The reaction 1/2 O2(g) → O(surface) on Rh(111) surface carrying 12.1 adsorbed oxygen atoms per nm², with no termination before adsorption (A = 0.75 nm² per surface cell) was studied in rev-vdW-DF2//r2SCAN+rVV10 (remark: r2SCAN+rVV10 missed its lab check; a rebuilt layer, which a real surface needn't reach; r2SCAN+rVV10's magnetism here may be an artefact), where its cumulative average reaction energy up to this coverage, starting from zero equals -1.64 eV and its mean energy of reaction for raising the coverage from 8.0 per nm² to this value equals -1.13 eV. Within r2SCAN meta-GGA, Ca on Al's site next to F on O's site in alpha-Al2O3 [R-3c] (in its lowest form at each charge) (remark: not checked against measurements) is found to have a V_rel (q = +1, E_F = VBM) of 13.2 Å^3 and a relaxation volume for q = +1, E_F at the CBM of 21.1 Å^3.